We ran r2SCAN+rVV10 on ZnS with 41.7% cation-site Mg doping in the layered-hexagonal (h-BN-type) phase, layers held planar (zero stress, one Zn<sub>28</sub>Mg<sub>20</sub>S<sub>48</sub> special quasirandom structure (SQS)) and found that its volume/cation is 39.95 Å3 and its axial ratio c/a is 1.351.
When antipolar orthorhombic (Pbca) Hf0.5Zr0.5O2 with Y on 12.5% of the cation sites and W on 6.25% of the cation sites (stress-free, one quasi-random Hf13Zr13Y4W2O64 cell) is calculated with DFT-LDA (remark: not checked against measurements), the energy relative to the polar orthorhombic Pca2_1 phase is -8.9 meV per formula unit.
We ran ωB97X-D3(BJ) on gaseous BMe3(NHMe2) (name: (dimethylamine)trimethylboron) and found that its Hirshfeld charge on B is 0.05 e, its Hirshfeld charge per methyl ligand is -0.15 e and its dimethylamine ligand Hirshfeld charge is 0.39 e.
When the reactant complex of the gas-phase abstraction W((CH3)3CN)2(N(CH3)2)2 + CH3 → W(CH3C(CH2)(CH3)N)((CH3)3CN)(N(CH3)2)2 + CH4 (doublet) is calculated with ωB97X-D3(BJ), the entropy with respect to the infinitely separated reactants (298 K, 1 bar) is -111.2 J/(mol K), the total Hirshfeld charge of the reactant 1 fragment is 0.00 e and the net spin population on the first reactant fragment is 0.04.
When amorphous Ta<sub>72</sub>Ti<sub>18</sub>N<sub>10</sub> (a-Ta<sub>72</sub>Ti<sub>18</sub>N<sub>10</sub>) (melt-quench model) is calculated with r2SCAN on PBEsol geometries (remark: a learned potential made the glass), the density of states at the Fermi level is 0.79 states/(eV atom).
When a freestanding 0.76 nm thick membrane with (10-10) surface orientation, made of Ni<sub>2</sub>Al<sub>3</sub> (P-3m1) (7 atomic layers, Al-terminated on both sides, T = 300 K, transport along [0001]) is calculated with PBEsol on rescaled r2SCAN geometries (remark: not checked against measurements), the ballistic Landauer conductance per unit width at μ − E<sub>F</sub> = -0.2 eV is 3.37 G₀/nm, the ballistic Landauer conductance per unit width at μ − E<sub>F</sub> = -0.1 eV is 3.19 G₀/nm, the ballistic Landauer conductance per unit width at μ − E<sub>F</sub> = +0.1 eV is 3.52 G₀/nm and the ballistic Landauer conductance per unit width at μ − E<sub>F</sub> = +0.2 eV is 3.76 G₀/nm.
We ran ωB97M-V/C-PCM//B3LYP-D4 on Si-O bond scission in Si(OSiH<sub>3</sub>)(CH<sub>3</sub>)<sub>2</sub>-OSiH<sub>3</sub> (low-k SiCOH cluster model) by aqueous F⁻ in the presence of NH<sub>4</sub>⁺ (3 additional explicit water molecules, 1 M preassociated etchant, associative pathway) (remark: this method missed its lab check) and found that its ΔG(separated reactants → reactant complex) at 25 °C is 41.6 kJ/mol, its ΔG of TS1 for Si-F bond formation at 25 °C with respect to the separate reactants is 66.1 kJ/mol, its ΔG of the adduct intermediate with respect to the separate reactants at 25 °C is 62.5 kJ/mol, its Gibbs free energy of TS2 (Si–O bond cleavage) relative to the separated reactants at 25 °C is 79.3 kJ/mol and its free energy of the product complex with respect to the isolated reactants at 25 °C is 58.8 kJ/mol.
We ran GGA-PBEsol on the band of the rock of CH3 bonded to N (mixed with the bend of CH bonded to two C and Hf; antisymmetric N-C stretch of CH3 bonded to N; the 2nd highest in wavenumber of 3 such; 8 modes per cell) at the reacting site after the step HfCp(NMe2)3 → Hf(C5H5)(NMe2)2* + NMe2* on clean p(2×2)-reconstructed Si(100) surface with asymmetric dimers (cell area 1.2 nm²) (remark: not checked against measurements; the product may have lower forms; rough, from few k-points) and found that its per-cell infrared absorption intensity summed over x and y in the surface plane is 170 km/mol.
When aqueous-phase scission of the molybdenum–oxygen bond in MoO<sub>2</sub>(OH)-OMoO<sub>2</sub>OH (a molecular model for MoO<sub>3</sub>) by the F⁻ ion (explicit solvation by 2 further H2O, 1 mol dm⁻³ etchant, mechanism in which the metal first coordinates the new ligand) is calculated with ωB97M-V/SMD//B3LYP-D4 (remark: this method missed its lab check; includes the metal's uptake of water; the metal may hold too few waters; forms with a further bridge, which can be much lower, were left out), the relative electronic energy of the pre-reactive complex (separated reactants set to zero) is -104.4 kJ/mol, the E<sub>elec</sub> rel. to isolated reactants (TS1, Mo-F formation/H transfer) is -96.3 kJ/mol, the ΔE<sub>el</sub> of the intermediate vs. separated reactants (scissile bond intact, new non-aqua ligand on the metal) is -141.8 kJ/mol, the electronic energy of TS2 (Mo-O bond cleavage and H transfer) relative to the separated reactants is -80.1 kJ/mol and the E<sub>el</sub>(product complex) − E<sub>el</sub>(separated reactants) is -114.4 kJ/mol.
When a Zn atom (with a share of the trapped electrons; neighbours O at 1.91 and 2.03 Å; nearest metal Zn at 2.34 Å; 2.6 Å from the defect) at interstitial H (charge -1; as a hydroxyl; nearest metals Zn at 2.3 Å, Zn at 2.3 Å, Zn at 2.6 Å, In at 2.6 Å and In at 2.6 Å) in indium zinc oxide (amorphous, 1 In per 5 Zn) is calculated with HSE06 ΔSCF on r2SCAN geometries (remark: not checked against measurements; a learned potential made the glass; metals trap two of the electrons, and in HSE06 such forms are almost never as stable as charge +1; without the cell's charged background, about 0.2 eV higher per unit of positive charge), the ΔE<sub>B</sub>(Zn 2p) with respect to the pristine-film Zn average is 0.64 eV.
When Ga replacing As near the interface between an Al<sub>2</sub>O<sub>3</sub> overlayer and cation-terminated In<sub>0.5</sub>Ga<sub>0.5</sub>As(001) (5.0 Å into the In0.5Ga0.5As from interface 1, the upper cation-terminated (001) face of In0.5Ga0.5As against Al2O3, at a site bonded to 2 Ga + 2 In, Fermi level at the VBM of In0.5Ga0.5As, against α-Ga and grey As) is calculated with r²SCAN (remark: one site in one model; not checked against measurements), the defect formation energy E<sub>f</sub> for q = 0 is 2.05 eV, the defect formation energy E<sub>f</sub> for q = -1 is 2.26 eV and the defect formation energy E<sub>f</sub> for q = -2 is 2.83 eV.
We ran r²SCAN on an O atom (bonded to 2 In and 1 Ga; 3.72 Å from the defect) at interstitial H (charge -1; as a hydroxyl; nearest metals Ga at 2.3 Å, Ga at 2.6 Å, In at 2.6 Å, In at 2.9 Å and Ga at 3.1 Å) in indium gallium oxide (amorphous, 1 In per 1 Ga) (remark: not checked against measurements; a learned potential made the glass; metals trap two of the electrons, and in HSE06 such forms are almost never as stable as charge +1; includes a lasting rearrangement of the glass; without the cell's charged background, about 0.2 eV higher per unit of positive charge; with the core hole its sign may differ) and found that its initial-state ΔBE(O 1s) vs. the O mean in the defect-free film is -0.02 eV and its initial-state chemical shift of the O 1s XPS binding energy from the same atom's defect-free value is 0.01 eV.
We ran ωB97M-V//ωB97X-D3(BJ) on the gas-phase oxidative addition Rh(C<sub>2</sub>H<sub>4</sub>)(acac) + HF -> RhH(C<sub>2</sub>H<sub>4</sub>)(acac)F (acac = acetylacetonate) (acac: acetylacetonate) (remark: this method missed its lab check on activation energies) and found that its enthalpy of activation at 298 K (singlet pathway, from separated reactants) is 12.6 kJ/mol.
We ran DD-PBE0 on r2SCAN geometries on an extra Rh atom in amorphous ZrSiO4 (mean over cells' lowest sites) (remark: not checked against measurements; a learned potential made the glass) and found that its (3+/2+) CTL above the VBM is 2.52 eV, its (2+/+) CTL above the VBM is 3.27 eV, its (+/0) CTL above the VBM is 4.38 eV and its acceptor ionization energy (0/-) is 4.92 eV.
When HF-mediated Sc–N bond scission in the ScN model cluster ScF<sub>2</sub>(H<sub>2</sub>O)-NHSc(OH)<sub>2</sub>(H<sub>2</sub>O) in water (explicit solvation by 3 further H2O, 1 mol dm⁻³ etchant, mechanism in which the metal first coordinates the new ligand) is calculated with ωB97M-V/SMD//B3LYP-D4 (remark: this method missed its lab check; the change with temperature is unreliable; the metal has fewer neighbors than in many solids, so may react far more easily than its film; the metal may hold too few waters; ωB97M-V's barriers on metals are below measured ones; forms with a further bridge, which can be much lower, were left out), the Gibbs free energy barrier at 80 °C (largest rise from the reactants or any preceding minimum) is 56.0 kJ/mol and the log10(k<sub>Eyring</sub>/s⁻¹) per bond at 80 °C with 1 mol/L etchant is 4.6.
We ran RPBE on r2SCAN geometries on zinc diffusion by exchange with a vacancy in Ni<sub>3</sub>Si (Pm-3m) (Ni-substitutional, in a pair with V_Ni, rich limits at Δμ<sub>i</sub> = 0 or zero vacancy formation energy, whichever is reached first, without other compounds) (remark: the same calculation in r2SCAN missed its lab check; an upper bound; diffusion in real samples may be far faster) and found that its diffusion activation energy at the equilibrium vacancy concentration under Ni-rich conditions is 2.19 eV and its diffusion activation energy at the equilibrium vacancy concentration under Si-rich conditions is 1.62 eV.
We ran HISS on interstitial F in amorphous InGaZnO<sub>4</sub> (cooling rate of 3 × 10¹² K/s) (at a site where it rests at charge -1 as a fluoride ion, with F bonded to Zn at 2.04 Å, In at 2.23 Å, Zn at 2.30 Å, In at 2.43 Å, Fermi level at the conduction band minimum, against ½F2) (remark: a learned potential made the glass; not checked against measurements; one site in one model; includes a lasting rearrangement of the glass) and found that its E^f (q = -1) is -3.92 eV.
When an ordered monolayer of the alkyne C6H10 (R-C≡CH → RCC* + ½ H2, R = butyl) on clean Ir(111) (4.49 molecules per square nanometre, with 2 in the computational cell) is calculated with BEEF-vdW on rev-vdW-DF2 geometries (remark: not checked against measurements; a thicker slab probably binds a little more strongly), the grafting energy per molecule from the vapour onto the ungrafted surface (favourable when negative) is -1.31 eV.
We ran HSE06 on r2SCAN geometries on an O atom (bonded to 2 In and 2 Zn; 2.86 Å from the defect) at an O vacancy holding one H (charge -1; as H on metal; the missing O was bonded to 2 In and 2 Zn; nearest metals Zn at 1.9 Å, In at 1.9 Å, Zn at 2.1 Å, In at 2.4 Å and Zn at 2.7 Å) in amorphous In-Zn oxide (In:Zn = 1:3) (remark: such values missed their lab check; a learned potential made the glass; it may ionize in a larger cell; metals trap two of the electrons, and in HSE06 such forms are almost never as stable as charge +1) and found that its C_Q (e²qQ/h) of ¹⁷O is 2.15 MHz.
We ran optB88-vdW on rev-vdW-DF2 geometries on an ordered monolayer of the amine C12H27N (R-NH2 → RNH2*, R = dodecyl) on bare Au(111) (remark: not checked against measurements; without the herringbone reconstruction; a small difference, which magnifies errors; at one density or more, not every molecule is bonded to the surface) and found that its differential reaction energy per molecule from 4.58 to 5.49 molecules/nm² (negative = favorable) is -2.8 eV.
We ran RPBE on diffusive transport of chlorine along the Ir(111)/TiN(111) coincidence interface (TiN terminated by N) (periodic interface cell with 16:13 surface cells, 13.9° between the lattices, TiN strain 0.8% × 0.8%) (remark: the same calculation in r2SCAN missed its lab check; an idealized interface) and found that its E<sub>m</sub> of the Cl–vacancy complex on Ir sites, ∥ [-101] is 2.72 eV, its E<sub>m</sub> of the Cl–vacancy complex on Ir sites, ∥ [1-21] is 2.72 eV, its activation energy for migration of the Cl interstitial or interstitialcy along [-101] is 1.49 eV and its activation energy for migration of the Cl interstitial or interstitialcy along [1-21] is 1.49 eV.
When P on Si's site next to P on Si's site in HfSiO4 (I41/amd) (charge +1, spin 1/2, about C1 symmetry, nucleus: O with 1 P at 1.68 Å and 2 Hf at 2.11 to 2.19 Å, 1.68 Å from the atom with the most spin) is calculated with HSE (remark: this charge is never the stable one), the smallest-magnitude principal value of the ¹⁷O hyperfine tensor is -124 MHz, the ¹⁷O HFC principal value A<sub>ii</sub> (second largest in magnitude) is -126 MHz, the ¹⁷O principal hyperfine coupling constant (largest in magnitude) is -207 MHz and the core-polarization contribution to the ¹⁷O isotropic hyperfine coupling constant is 20.5 MHz.
We ran r2SCAN+rVV10 on polar orthorhombic ZrO<sub>2</sub> (space group Pca2_1) with 3.12% of the cations replaced by Si and 3.12% by Ce (zero pressure, single Zr<sub>30</sub>SiCeO<sub>64</sub> SQS realization, uniform (no nucleation or domain walls) switching via Pbcm with through-plane O displacement past the cations) (remark: not checked against measurements) and found that its transition-state energy for polarization switching, relative to the initial polar state is 138.0 meV per formula unit, its energy difference between the reversed and initial states at fixed dopant positions is 0.5 meV per formula unit and its spontaneous polarisation along c, taken as half the switched charge is 73.6 μC/cm2.
When the ligand transfer F* + AlCl3 → Cl* + AlFCl2, which hands Cl to a top Mg atom (originally bonded to 5 F) on MgF<sub>2</sub>(110) (1.58 nm² surface cell) is calculated with ωB97M-V//r2SCAN+rVV10 (remark: r2SCAN+rVV10 missed its lab check on barriers; no saddle was found; the ligand ends on another atom), the E<sub>a</sub> from the adsorbed state is 2.52 eV.